[r²SCAN] Sr₆ZrO₈ (#225), external pressure of 2 GPa: lattice parameter a = 10.09 Å, calculated density = 4.811 g/cm3, mean distance to the closest neighbouring atom = 2.343 Å, shortest bond length from O to its first coordination sphere = 2.137 Å, longest O bond length in the first coordination shell = 2.523 Å, relative volume change = -2.029 %